Crystal, Space group, Case, Functional, Remark, Mean electron effective mass [electron masses], experiment
Mg3Zn2S5, I4/mmm, -, LDA, -, 0.54, -
cubic perovskite KPbCl3, -, -, WC, -, 0.25, -
CdHgZn2S4, P3m1, -, PBEsol+D3(BJ), -, 0.12, -
GeSiO4, C2, -, PBEsol, -, 0.61, -
BiSbI6, R3, -, vdW-DF-cx, doubtful, 0.52, -
SnSiO4, C2, +1.2% equibiaxial strain in (010), PBE, -, 0.64, -
layered perovskite LiLaNb2O7, I-4m2, -, AM05, -, 0.49, -
Li4ZrTiSi2O10, P4mm, -1.2% equibiaxial strain in (001), PBEsol, -, 1.80, -
BP, P-6m2, "+2% biaxial strain in the (0001) plane, other dimensions held", GFN1-xTB (tight binding), doubtful, 0.75, "unstrained BP (zincblende, F-43m): electron mass = 0.67 m_e (300 K)"
InGaZnO4, R3m, +1% equibiaxial strain in (0001), PBEsol, -, 0.19, unstrained InGaZnO4 (amorphous): electron mass = 0.34 m_e
B2NP, Cm, +1.5% equibiaxial strain in (001), GFN1-xTB (tight binding), -, 0.72, -
GaAl4P4As, R3m, under an applied pressure of 4 GPa, PBEsol, -, 0.31, -